First-principles data

Crystal, Space group, Functional, Result
FrLaHgTe3, Cmcm, r²SCAN+rVV10, average volume per atom 39.8 Å³ per atom
trigonal Ba3 S1 Se2, "P3̄m1, trigonal", r²SCAN+rVV10 shifted to the HSE06 gap, "threshold energy for direct absorption of 1 per micrometer 3.08 eV; calculated absorption onset energy minus bandgap 0.22 eV; threshold energy for direct absorption of 10 per micrometer 3.34 eV; linear absorption coefficient (direct transitions, 589 nm) 0.00 per μm; η_max of an ideal 0.5 μm thick solar cell (direct transitions only) 3.4 %"
hexagonal Ag1 Pb1 Tb1, "P6₃mc, hexagonal", DFT-r2SCAN, stiffness matrix element C11 131 GPa; stiffness matrix element C12 68.1 GPa; stiffness matrix element C13 37.8 GPa; stiffness matrix element C33 107 GPa; stiffness matrix element C44 45.7 GPa
monoclinic Ca1 Mg3 Sn2, "C2/m, monoclinic", DFT-r2SCAN, shortest Mg–Sn distance 2.77 Å; shortest Ca–Sn distance 3.41 Å